At the r2SCAN with spin-orbit coupling level, tetragonal Br$_{2}$Pt$_{2}$Se (space group I$\bar{4}$m2, no. 119) shows a r2SCAN spin splitting at the conduction band minimum of 147 meV, a VB-edge spin splitting Δ$_{v}$ from r2SCAN of 22 meV and a valley splitting at the valence band maximum (r2SCAN) of 22 meV.
At the r2SCAN with spin-orbit coupling level, LiSbS2 (space group Cc) shows a r2SCAN spin splitting at the conduction band minimum of 41 meV, a r2SCAN share of the spin texture along one axis near the VBM of 81 %, a VB-edge spin splitting Δ$_{v}$ from r2SCAN of 64 meV, a linear spin-splitting coefficient at the valence band maximum (r2SCAN) of 0.66 eV Å and a valley splitting at the valence band maximum (r2SCAN) of 0.000 meV.
According to r2SCAN with spin-orbit coupling, defect chalcopyrite Al$_{2}$HgSe$_{4}$ has a r2SCAN spin splitting at the conduction band minimum of 0.000 meV, a VB-edge spin splitting Δ$_{v}$ from r2SCAN of 1 meV, a r²SCAN valence-band split-off gap Δ$_{so}$ of 0.354 eV, a coefficient of the k-linear term in the conduction-band-edge spin splitting calculated with r2SCAN of 0.04 eV Å and a linear spin-splitting coefficient at the valence band maximum (r2SCAN) of 0.09 eV Å.
At the r2SCAN with spin-orbit coupling level, hexagonal BaBr$_{3}$I$_{3}$LaNa (space group P$\bar{6}$, no. 174) shows a r2SCAN spin splitting at the conduction band minimum of 0.000 meV, a VB-edge spin splitting Δ$_{v}$ from r2SCAN of 0.000 meV, a r²SCAN valence-band split-off gap Δ$_{so}$ of 0.797 eV, an α$_{R}$ (CBM, r2SCAN) of 0.00 eV Å and a valley splitting at the valence band maximum (r2SCAN) of 0.000 meV.
According to r2SCAN with spin-orbit coupling, antifluorite Br$_{6}$K$_{2}$Pt has a r2SCAN spin splitting at the conduction band minimum of 0.000 meV, a VB-edge spin splitting Δ$_{v}$ from r2SCAN of 0.000 meV, a r²SCAN valence-band split-off gap Δ$_{so}$ of 0.285 eV, a coefficient of the k-linear term in the conduction-band-edge spin splitting calculated with r2SCAN of 0.00 eV Å and a linear spin-splitting coefficient at the valence band maximum (r2SCAN) of 0.00 eV Å.
At the r2SCAN with spin-orbit coupling level, hexagonal LiRbTe (space group P6$_{3}$/mmc, no. 194) shows a r2SCAN spin splitting at the conduction band minimum of 0.000 meV, a VB-edge spin splitting Δ$_{v}$ from r2SCAN of 0.000 meV, a coefficient of the k-linear term in the conduction-band-edge spin splitting calculated with r2SCAN of 0.00 eV Å, a linear spin-splitting coefficient at the valence band maximum (r2SCAN) of 0.00 eV Å and a valley splitting at the valence band maximum (r2SCAN) of 0.000 meV.
According to r2SCAN with spin-orbit coupling, monoclinic CdK$_{2}$O$_{4}$Sn (space group C2, no. 5) has a r2SCAN spin splitting at the conduction band minimum of 0.000 meV, a VB-edge spin splitting Δ$_{v}$ from r2SCAN of 0.000 meV, an α$_{R}$ (CBM, r2SCAN) of 0.02 eV Å, a Rashba parameter at the VBM (r2SCAN) of 0.02 eV Å and a valley splitting at the valence band maximum (r2SCAN) of 0.000 meV.
According to r2SCAN with spin-orbit coupling, Cs2HgS (space group R3m) has a r2SCAN spin splitting at the conduction band minimum of 280 meV, a VB-edge spin splitting Δ$_{v}$ from r2SCAN of 11 meV and a valley splitting at the valence band maximum (r2SCAN) of 11 meV.
At the r2SCAN with spin-orbit coupling level, orthorhombic Br$_{4}$Cs$_{3}$Tl (space group Pmm2, no. 25) shows a r2SCAN spin splitting at the conduction band minimum of 1 meV, a VB-edge spin splitting Δ$_{v}$ from r2SCAN of 27 meV, an α$_{R}$ (CBM, r2SCAN) of 0.09 eV Å and a valley splitting at the valence band maximum (r2SCAN) of 27 meV.